First-principles data

rMS-RPBEl gives G-phase Al12Mn ((001) in-plane biaxial strain of +1.5%, no out-of-plane cell relaxation) a DOS near E_F (about ±0.4 eV) of 0.295 states/eV per atom, an E_strained − E_unstrained of 4.930 meV/atom and an average in-plane stress (tensile positive) of 3.281 GPa.

HSE12 gives Co4FeNi12Pt in P-1 (uniaxial [100] strain of -1%) a DOS near E_F (about ±0.4 eV) of 0.178 states/eV per atom, a spin polarization near the Fermi level of 6.96 % and a largest local spin magnetic moment μ_spin of 3.404 μ_B.

rVV10 predicts that C4H8N2O2Se in P-1 (uniaxial [010] strain of +3%) has an atomic volume of 10 Å³ per atom.

DFT (PBEsol) gives O4S3Y4 in Amm2 (at a pressure of 4.5 GPa) a CBM effective mass of 0.33 m_e.

DFT (PBEsol) predicts that L10 FePd in P4/mmm has an E_f of -0.1 eV per atom.

SCAN0 gives C28H12F4N4O2S2 in P-1 (at a pressure of 2 GPa) a computed E_g^dir of 1.549 eV.

DFT-LDA gives Al6CoCuPt in P4mm a DOS near E_F (about ±0.2 eV) of 0.480 states/eV per atom.

HSE06 hybrid DFT gives CdCsErTe3 in Cmcm (uniaxial [001] strain of -0.75%) a largest local spin magnetic moment μ_spin of 3.004 μ_B.

HSE06 hybrid DFT predicts that CrGaF6 in R-3 has a computed E_g of 5.1 eV.

GW (G0W0@r2SCAN) predicts that C2H4Sb4 in Cc (at a pressure of 1.5 GPa) has a computed E_g^dir of 1.132 eV.

r2SCAN meta-GGA predicts that NTaTi in P4/nmm has an E_f of -0.9 eV per atom.

r2SCAN meta-GGA predicts that AlIn3NP3 in P3m1 has an incompressibility of 82 GPa.

DFT (PBEsol) predicts that Li4O6Rb2U in P-3m1 has a computed E_g^dir of 2.266 eV.

DFT-LDA predicts that Cd3Ni in Pm-3m has a c44 of 50.90 GPa, a Poisson's ratio (Hill) of 0.364, a polycrystalline P-wave velocity of 4.004 km/s, a polycrystalline transverse sound velocity of 1.851 km/s and a Debye temperature derived from elastic moduli of 244.9 K.

HSEsol gives As3Co2Fe2PPd4 in Fmm2 (+3.6% shear deformation between [010] and [001]) a DOS near E_F (about ±0.4 eV) of 0.381 states/eV per atom, an E_strained − E_unstrained of 2.197 meV/atom and a shearing stress of 1.502 GPa.

vdW-DF3-opt1 gives AlNbO6Pb2 in Fm-3m (+2.4% [110] uniaxial strain, lateral dimensions fixed) a computed E_g of 2.5 eV.